DFT results

When a 2D form of Ta3Te2 (I4/mmm) (1 layer) is calculated with HSE06+D3(BJ), the calculated bandgap energy is 0.00 eV. We ran r²SCAN on a C-for-N substitution (C_N) (next to 6 Nb) in Nb3MoN4 (P-6m2) (1 in 16) and found that its lattice constant a is 2.957 angstrom, its c-axis length is 11.11 angstrom, its average distance from the dopant site to its 6 nearest neighbors is 2.194 angstrom and its volume change per atom is 0.189 %. We ran BEEF-vdW on Cd substituting for Ga (site 1 of 3) in InGa3As3Sb (R3m) (1 in 12) and found that its DOS within ~0.4 eV of EF is 0.093 states/eV per atom. When neutral antisite Ir on the Sn sublattice (Ir_Sn) (4-fold site) in CaIr2Sn2 (P4/nmm) (30-atom cell) is calculated with LDA, the DOS within ~0.4 eV of EF is 0.530 states/eV per atom. When the BaBi2O6(10-11) surface (P-31m) (11.1 Å film) is calculated with r²SCAN, the specific surface energy is 0.71 J m-2. When ordered Cu2HgSiTe1.5S2.5 (Pm) is calculated with HSE06, the calculated bandgap energy is 0.79 eV. We ran r²SCAN+D3(BJ) on a La-for-Mo substitution (La_Mo) in 2H-molybdenum diselenide (P6_3/mmc) (25% La) and found that its calculated energy gap between occupied and unoccupied states is 0.000 eV. When a Sn-for-Al substitution (Sn_Al) in CaAl2B2O7 (R32) (1 in 8) is calculated with r²SCAN+D3(BJ)-ATM, the cell spin magnetic moment is 1 μB and the maximum site-projected spin moment is 0.223 μB. We ran HSE06 on SrRhO6At (P312) and found that its lattice constant a is 5.296 angstrom, its c-axis length is 5.428 angstrom, its mass density is 6.253 g/cm^3, its avg. NN distance rNN is 2.063 angstrom and its shortest interatomic distance is 2.003 angstrom. We ran r²SCAN+rVV10 on a Pb-for-Rh substitution (Pb_Rh) in ScZnRhO4 (Imma) (1 in 4) (remark: doubtful: the moment doesn't fit the electron count, so bands are partly filled on this k-mesh) and found that its cell spin magnetic moment is 0.866 μB and its maximum site-projected spin moment is 0.146 μB. We ran mBEEF on AlB2-type VB2 (P6/mmm) and found that its DOS within ~0.2 eV of EF is 0.383 states/eV per atom and its ⟨vF⟩ is 5.009 10⁵ m/s. We ran SevenNet-0 (machine-learned potential) on TiPt4Au4 (Cm) and found that its isotropic shear modulus μ (Hill approximation) is 26.10 GPa, its E_VRH is 74.79 GPa, its highest Γ-point phonon frequency of the simulation cell is 148.4 cm-1, its mixing energy relative to TiPt8 and TiAu8 in the I4/mmm structure is 8.550 meV/atom, its Poisson's ratio (Hill) is 0.432 and its longitudinal wave velocity of the polycrystalline aggregate is 3.486 km/s. When the Co2CuAl2(110) surface (I4/mmm) (4.0 Å film) is calculated with r²SCAN (remark: doubtful: it includes the strain energy of another functional's geometry), the specific surface energy is 1.67 J m-2. When Y2Al (Pnma) is calculated with PBEsol, the DOS within ~0.4 eV of EF is 0.939 states/eV per atom. When the (001) surface of PtAu (P4/nmm) (8.1 Å film) is calculated with r²SCAN, the DOS within ~0.2 eV of EF is 1.053 states/eV per atom. We ran r²SCAN on ordered Sc2Hf0.5Ti0.5O5 (Amm2) (remark: doubtful) and found that its electron effective mass m* is 3.52 m₀.